DFT results

| crystal | symmetry | case | theory | remark | result |
|---|---|---|---|---|---|
| CsCl-type LuZn | - | - | MS0 | - | DOS near E_F (about ±0.4 eV) 0.691 states/eV per atom |
| InGa5NPSb4 | Pmm2 | - | SG4 | - | DOS near E_F (about ±0.4 eV) 0.087 states/eV per atom |
| BaSrCaRuO6 | I-4 | - | r²SCAN | - | DOS near E_F (about ±0.4 eV) 0.329 states/eV per atom; spin polarization P close to the Fermi level 97.96 %; frequency of the highest optical mode at Γ in the computed cell 749.4 cm⁻¹; highest spin moment of any atom 1.203 Bohr magnetons |
| Ta4Nb4NiPd3 | I4mm | under 1.5 GPa | optB88-vdW | - | DOS near E_F (about ±0.4 eV) 0.782 states/eV per atom |
| Sc3Hf | Immm | - | vdW-DF-C09 | - | DOS near E_F (about ±0.4 eV) 1.578 states/eV per atom |
| Hf2Mo2SSe5Te2 | Pm | - | rVV10 | - | DOS near E_F (about ±0.4 eV) 0.615 states/eV per atom; Mo4SSe5Te2–Hf4SSe5Te2 mixing energy (Pm endmembers as reference) 67.90 meV atom⁻¹ |
| Zr6Al2GaC3 | C2/m | - | r²SCAN | - | DOS near E_F (about ±0.4 eV) 0.352 states/eV per atom; frequency of the highest optical mode at Γ in the computed cell 582.0 cm⁻¹; Zr2GaC–Zr2AlC mixing energy (R-3m endmembers as reference) 4.683 meV atom⁻¹ |
| V2Ag3Au5 | Amm2 | - | r²SCAN | doubtful: the cells may be in different spin or electronic states, so their differences needn't come from the stated change | DOS near E_F (about ±0.4 eV) 0.506 states/eV per atom; frequency of the highest optical mode at Γ in the computed cell 225.3 cm⁻¹ |